Calculated properties

- Ca5FSb3 (#140): r2SCAN + spin-orbit coupling r2SCAN E_g w/ SOC 0.64 eV
- CeFN (#129): r2SCAN + spin-orbit coupling r2SCAN E_g w/ SOC 1.30 eV
- C10H12N4O5S2Zn (#15): r2SCAN + spin-orbit coupling r2SCAN E_g w/ SOC 3.68 eV